r²SCAN gives GaSi3C3N (R3m) an Eb (hydrogenic donor) of 49.7 meV, an effective Bohr radius of a hydrogenic donor of 14.5 Å and a static permittivity εs in the screened Coulomb potential of a point charge of 9.9.
r2SCAN+rVV10 gives Ca2MgTe3 (P63/mcm) an Eb (hydrogenic donor) of 33.7 meV, an effective Bohr radius of a hydrogenic donor of 15.6 Å and a static permittivity εs in the screened Coulomb potential of a point charge of 13.7.
r2SCAN+rVV10 gives orthorhombic ZnInAsTe (Pmn21) an Eb (hydrogenic donor) of 5.2 meV, an effective Bohr radius of a hydrogenic donor of 108.5 Å and a static permittivity εs in the screened Coulomb potential of a point charge of 12.7.
r2SCAN+rVV10 gives Cd2ZnTe3 (Cc) an Eb (hydrogenic donor) of 12.3 meV, an effective Bohr radius of a hydrogenic donor of 55.3 Å and a static permittivity εs in the screened Coulomb potential of a point charge of 10.5.